First-principles data

HfNb2C3 (P-3m1); DFT (r2SCAN); formation energy: -0.80 eV per atom
Fe20Al3B6 (Fm-3m); DFT (r2SCAN); shear modulus: 88 GPa; Young's modulus: 227 GPa
Co3NiSi8 (Pm-3m); r2SCAN, from the optical spectrum; plasma energy of the free electrons: 5.96 eV
ScHf2N3 (P-3m1); r2SCAN, with independent particles; film's extinction coefficient k at 193 nm: 1.35; film's refractive index n at 193 nm: 2.44; thickness for an optical density of 3 at 193 nm: 77 nm
Au3SnP7 (P2_1/m); DFT (r2SCAN); formation energy: -0.14 eV per atom
zinc blende MgSe; a thermal average over PBEsol's bands (fitted to HSE06's, with spin-orbit coupling); holes' conductivity mass on HSE06's bands: 1.373 mₑ
ZrSnSe4 (P-3m1), temperature: 600, bands: hse06, carriers: electrons, doping: 19; phonons at Γ and the response to a field (r2SCAN+rVV10); static permittivity, as AMSET was given it: 27.5; polar phonon's effective energy: 27 meV
pyrite-type SnO2 (Pa-3); HSE06 with spin-orbit coupling where it matters, over all directions; electron effective mass: 0.20 electron masses; vs lab value: SnO2 (P42/mnm): electron mass = 0.3 m_e (density-of-states)